Computed values

According to ωB97X-D3(BJ), gaseous ScHCl2⁻ (doublet, anion of: dichlorohydridoscandium) has a scandium–hydrogen distance of 1.917 Å, a Sc–Cl interatomic distance (central atom to ligand) of 2.411 Å, a chlorine–scandium–chlorine angle of 123 deg and a Cl-Sc-H bond angle of 119 deg.

At the ωB97X-D3(BJ) level, the gas-phase ligand exchange ScCp2Cl + BH3 → ScHCp2 + BH2Cl shows a length of the newly formed Sc–H bond in the first product of 1.82 Å, a Mayer bond order of the new Sc-H bond in the first product of 0.96 and a charge on Sc in the first product from Hirshfeld population analysis of 0.40 e.